Calculated properties

formula, method, remark, "ETS − EIS, with the adsorbed reactant as initial state [eV]"
bond scission of adsorbed BF2 that gives BF* and F* on iridium (100), RPBE//rev-vdW-DF2, -, 0.96
the reaction CH2C(O)CHC(O)O* → CHC(O)CHC(O)O* + H* on Rh(100), r²SCAN+rVV10//rev-vdW-DF2, the same calculation in rev-vdW-DF2 missed its lab check, 0.83